With PBEsol on HSE06 geometries, we obtain for a vacant Ge site (Va_Ge) in alpha-quartz germanium dioxide (charge -3, spin 1/2, about C1 symmetry, nucleus: O with 1 Ge at 1.77 Å, with the most spin) (remark: this charge is never the stable one; another electronic state than HSE06's) an isotropic ¹⁷O hyperfine coupling a of -13.0 MHz, an axial ¹⁷O hyperfine coupling b (A∥ = a + 2b) of 59.6 MHz, a quadrupole coupling eQVzz/h of ¹⁷O of 12.8 MHz and a net spin on the atom (in its Voronoi cell) of 0.838 electrons. With DFT-HSE06, we obtain for the Mg–vacancy complex (Mg_Si–Va_O) in α-quartz silica [P3221, no. 154] (charge +1, spin 1/2, about C1 symmetry, nucleus: O with 1 Si at 1.67 Å and 1 Mg at 1.96 Å, with the most spin) (remark: HSE06, which gave the structure, may spread the hole too far) an isotropic ¹⁷O hyperfine coupling a of -44.9 MHz, an axial ¹⁷O hyperfine coupling b (A∥ = a + 2b) of -126 MHz, a quadrupole coupling eQVzz/h of ¹⁷O of -14.0 MHz, a field-gradient asymmetry η of 0.52, a net spin on the atom (in its Voronoi cell) of 0.838 electrons and a net s spin on the atom (in its PAW sphere) of 0.012 electrons. With DFT-HSE06, we obtain for W in an interstitial position (W_i) in monoclinic hafnium oxide (charge -1, spin 1/2, about C1 symmetry, nucleus: O with 4 Hf at 2.15 to 2.30 Å and 1 W at 2.28 Å, 2.28 Å from the atom with the most spin) an isotropic ¹⁷O hyperfine coupling a of -7.03 MHz, an axial ¹⁷O hyperfine coupling b (A∥ = a + 2b) of -1.57 MHz, a quadrupole coupling eQVzz/h of ¹⁷O of -2.16 MHz, a field-gradient asymmetry η of 0.77, a net spin on the atom (in its Voronoi cell) of 0.028 electrons and a net s spin on the atom (in its PAW sphere) of 0.001 electrons. With PBEsol on HSE06 geometries, we obtain for Li on Zn's site next to a vacancy of Zn in wurtzite ZnO [P63mc] (charge -2, spin 1/2, about C1 symmetry, nucleus: O with 3 Zn at 1.93 to 1.94 Å and 1 Li at 1.96 Å, 2.95 Å from the atom with the most spin) an isotropic ¹⁷O hyperfine coupling a of -4.12 MHz, an axial ¹⁷O hyperfine coupling b (A∥ = a + 2b) of -8.46 MHz, a quadrupole coupling eQVzz/h of ¹⁷O of 2.43 MHz and a net spin on the atom (in its Voronoi cell) of 0.051 electrons. Calculations on the O–F complex (O_C–F_i) in 4H-silicon carbide [P63mc, no. 186] (4H polytype, charge 0, spin 1/2, on the quasi-cubic site of C, about Cs symmetry, nucleus: O with 2 Si at 1.63 Å, part of the defect, 2.94 Å from the atom with the most spin) with PBEsol on HSE06 geometries yield an isotropic ¹⁷O hyperfine coupling a of -35.9 MHz, an axial ¹⁷O hyperfine coupling b (A∥ = a + 2b) of -0.37 MHz, a quadrupole coupling eQVzz/h of ¹⁷O of -5.50 MHz and a net spin on the atom (in its Voronoi cell) of 0.012 electrons. Calculations on N on O's site in Si2N2O [Cmc21] (charge +1, spin 1, about Cs symmetry, nucleus: O with 2 Si at 1.62 to 1.63 Å, 5.18 Å from the atom with the most spin, mean of 2 alike) with PBEsol on HSE06 geometries (remark: HSE06, which gave the structure, may spread the hole too far) yield an isotropic ¹⁷O hyperfine coupling a of -2.11 MHz, an axial ¹⁷O hyperfine coupling b (A∥ = a + 2b) of -0.58 MHz, a quadrupole coupling eQVzz/h of ¹⁷O of -4.97 MHz and a net spin on the atom (in its Voronoi cell) of 0.007 electrons. With DD-PBE0 on HSE06 geometries, we obtain for Cu in an interstitial position (Cu_i) in corundum (alumina) (charge +2, spin 1/2, about Ci symmetry, nucleus: O with 4 Al at 1.84 to 2.00 Å, 4.61 Å from the atom with the most spin, mean of 4 alike) an isotropic ¹⁷O hyperfine coupling a of -0.90 MHz, an axial ¹⁷O hyperfine coupling b (A∥ = a + 2b) of -0.42 MHz, a quadrupole coupling eQVzz/h of ¹⁷O of 2.43 MHz and a net spin on the atom (in its Voronoi cell) of 0.002 electrons. With PBEsol on HSE06 geometries, we obtain for Cu incorporated on the Hf sublattice (Cu_Hf) in HfZrO4 (HZO) [Pc, no. 7] (polar orthorhombic phase, Hf and Zr in alternate (001) planes, charge -1, spin 1, about C1 symmetry, nucleus: O with 1 Cu at 2.07 Å, 2 Zr at 2.14 to 2.28 Å and 1 Hf at 2.25 Å, 2.07 Å from the atom with the most spin) an isotropic ¹⁷O hyperfine coupling a of -19.5 MHz, an axial ¹⁷O hyperfine coupling b (A∥ = a + 2b) of -10.8 MHz, a quadrupole coupling eQVzz/h of ¹⁷O of -2.84 MHz and a net spin on the atom (in its Voronoi cell) of 0.134 electrons. With DFT-HSE06, we obtain for Cu incorporated on the Ga sublattice (Cu_Ga) in β-gallium oxide [C2/m, no. 12] (charge -1, spin 1/2, on the Ga site with 6 O at a mean 2.00 Å, about C1 symmetry, nucleus: O with 2 Ga at 1.82 Å and 1 Cu at 1.95 Å, 1.95 Å from the atom with the most spin) an isotropic ¹⁷O hyperfine coupling a of -58.9 MHz, an axial ¹⁷O hyperfine coupling b (A∥ = a + 2b) of -8.32 MHz, a quadrupole coupling eQVzz/h of ¹⁷O of 6.91 MHz, a field-gradient asymmetry η of 0.06, a net spin on the atom (in its Voronoi cell) of 0.047 electrons and a net s spin on the atom (in its PAW sphere) of 0.007 electrons. Calculations on Fe incorporated on the Zr sublattice (Fe_Zr) in monoclinic zirconia (charge +2, spin 3, about C1 symmetry, nucleus: O with 3 Zr at 2.15 to 2.24 Å, 2.94 Å from the atom with the most spin) with r2SCAN on HSE06 geometries (remark: in a test radical the isotropic part was over 25% off the all-electron value) yield an isotropic ¹⁷O hyperfine coupling a of -14.9 MHz and an axial ¹⁷O hyperfine coupling b (A∥ = a + 2b) of -18.5 MHz. Calculations on a vacant Mg site (Va_Mg) in periclase (magnesium oxide) (charge +2, spin 2, about D4h symmetry, nucleus: O with 6 Mg at 2.06 to 2.14 Å, 2.95 Å from the atom with the most spin, mean of 8 alike) with DFT-HSE06 (remark: HSE06, which gave the structure, may spread the hole too far) yield an isotropic ¹⁷O hyperfine coupling a of -0.39 MHz, an axial ¹⁷O hyperfine coupling b (A∥ = a + 2b) of -1.27 MHz, a quadrupole coupling eQVzz/h of ¹⁷O of -0.68 MHz, a field-gradient asymmetry η of 0.58, a net spin on the atom (in its Voronoi cell) of 0.027 electrons and a net p spin on the atom (in its PAW sphere) of 0.025 electrons. With DFT-HSE06, we obtain for the O self-interstitial (O_i) in InGaZnO4 (IGZO) [P2/m, no. 10] (Ga and Zn ordered in rows, charge +1, spin 1/2, about Cs symmetry, nucleus: O with 1 O at 1.31 Å, 1 Ga at 2.04 Å and 1 In at 2.31 Å, part of the defect and with the most spin) (remark: the state is in doubt) an isotropic ¹⁷O hyperfine coupling a of -42.6 MHz, an axial ¹⁷O hyperfine coupling b (A∥ = a + 2b) of -85.3 MHz, a net spin on the atom (in its Voronoi cell) of 0.487 electrons, a net s spin on the atom (in its PAW sphere) of 0.008 electrons and a net p spin on the atom (in its PAW sphere) of 0.403 electrons.